| crystal | space group | case | theory | result |
|---|---|---|---|---|
| Cu₂InGaO₄ | #166 | 2/2 superlattice | DFT (r2SCAN) | ΔH_f -1.36 eV per atom |
| CuInSeS | #25 | 1/1 superlattice | DFT (r2SCAN) | ΔH_f -0.60 eV per atom |
| Sr2LiAgIn4Sn2 | Aem2 | 2 + 2 superlattice | r2SCAN+SOC | V/N 26.8 Å^3/atom |
| Y₂ScGaC | #123 | - | PET-OMAD-S (machine-learned potential) | bulk modulus K 85 GPa |